Zr2ScMg [No. 25] by GGA-PBEsol (remark: without LO-TO splitting) => ω_max(Γ) 238 cm^-1
Mg3Y4Ru2 [P2/m] by TM => N(E) within ~0.4 eV of EF 0.811 states/eV per atom
Ag2ScY3 [No. 123], (101) surface plane, 6.8 Å thick by DFT-LDA (remark: doubtful: it includes the strain energy of another functional's geometry) => surface energy per unit area 1.45 J/m2
PdK2S2 [No. 55] by GGA-PBEsol => volume 23.9 Å^3/atom
TiHfSe3Te [No. 6] by r2SCAN+D3(BJ) => average interlayer distance d 6.350 Å
Al3Zn2Y3 [No. 63] by vdW-DF-cx (remark: doubtful: it includes the strain energy of another functional's geometry) => heat of formation -0.48 eV atom⁻¹
HfSTe [No. 11], two-dimensional crystal, N = 2 layers by r2SCAN+rVV10 => EA 4.94 eV
HgCd2Se2Te [No. 8], (010) surface plane, 11.0 Å thick by HISS => calculated band-gap energy 1.98 eV
Sc5InN6 [Pmmm] by HSE06 hybrid DFT => calculated widest gap in the density of states around EF 1.493 eV, calculated E_gap (HOMO-LUMO) 1.493 eV
Ga2In2N3As [No. 156] by SevenNet-0 (machine-learned potential) => bulk modulus K 78 GPa
NbMg2As3 [No. 36] by PET-MAD-S 1.6+D3(BJ) (machine-learned potential) => bulk modulus K 63 GPa
rhombohedral Bi, substitutional Pb (Pb_Bi), site fraction 1/32 by GGA-PBEsol (remark: doubtful) => N(E) within ~0.4 eV of EF 0.319 states/eV per atom
Nb2ZrHf2S10 [No. 156] by vdW-DF2 => N(E) within ~0.4 eV of EF 0.332 states/eV per atom
InPd4Sr [No. 216], K-on-Sr substitution (K_Sr), with 25% potassium by r2SCAN+D3(BJ)-ATM (remark: doubtful) => N(E) within ~0.4 eV of EF 0.436 states/eV per atom
Sc2In3N5 [R3m], neutral In vacancy (site 1 of 3), 30-atom cell by GGA-PBEsol => net spin magnetic moment per cell 3 Bohr magnetons, largest single-site spin moment (m_max) 0.689 Bohr magnetons
Zr8NO2 [No. 164] by DFT-LDA (remark: doubtful: it includes the strain energy of another functional's geometry) => heat of formation -1.52 eV atom⁻¹
ZnIrLa [No. 187], (11-20) surface plane, 10.8 Å thick by GAM => calculated band-gap energy 0.00 eV
CaPdAuGa2, (100) film, about 8 Å thick (on the ordered crystal's own axes) by HSE06 hybrid DFT (remark: doubtful) => N(E) within ~0.2 eV of EF 0.506 states/eV per atom
CdVI4, neutral vanadium on the I site (next to 1 Cd and 2 V) in a sheet, calculated in a cell of 36 atoms by HSEsol => calculated widest gap in the density of states around EF 1.642 eV, calculated E_gap (HOMO-LUMO) 1.642 eV, net spin magnetic moment per cell 20 Bohr magnetons, largest single-site spin moment (m_max) 2.824 Bohr magnetons
CdZn3Y2Mg [No. 8] by r2SCAN meta-GGA => bulk modulus K 66 GPa
Al2GaV5 [No. 139] by HSE06 hybrid DFT (remark: doubtful: it includes the strain energy of another functional's geometry) => heat of formation -0.27 eV atom⁻¹
BiScSr2O6 [No. 14] by HSE06 hybrid DFT => calculated widest gap in the density of states around EF 3.689 eV, calculated E_gap (HOMO-LUMO) 3.689 eV
wurtzite BeO [No. 186], Si-on-O substitution (Si_O), site fraction 1/24 by HSE06 hybrid DFT => unit cell dimension a 2.723 Å, c 4.473 Å, ⟨d⟩ from the doped site to its 4 NNs 2.050 Å, relative change in volume per atom 5.278 %
InAg2Zr [No. 99] by GGA-PBEsol => N(E) within ~0.2 eV of EF 0.601 states/eV per atom, mean Fermi speed 4.809 10⁵ m/s, Hill-averaged shear modulus GH 28.27 GPa, Hill-averaged Young's modulus 78.07 GPa, C11 125.1 GPa, C12 96.89 GPa